crystal & symmetry & system & theory & remark & VBM depth below vacuum [eV] & measured \\
\hline
Al$_{6}$As$_{5}$P & P31m & (10$\bar{1}$0) face, 12.0 Å film & AM05 & - & 5.37 & - \\
tetragonal rutile tin dioxide & - & (100) face, 9.5 Å film & LDA & - & 8.15 & SnO2 (P42/mnm): ionisation energy = 8.6 eV \\
SnGeS$_{2}$ & Pmc2$_{1}$ & 2D slab, 4 layers & rev-vdW-DF2 & doubtful & 5.17 & - \\
CdZnO2 & P3m1 & (11-20) surface, 5.1 Å film & LDA & - & 5.97 & - \\